Calculated properties

1. Pb3BiAuSeS4 (Cm): HSE06 with spin-orbit coupling difference between the minimum direct gap and the fundamental gap (HSE06+SOC) 0.06 eV